Simulation summary

IrPt₃(1 0 0) surface (#129), 8.2 Å film / r2SCAN meta-GGA / average DOS within approximately ±0.2 eV of the Fermi level: 1.587 states/eV per atom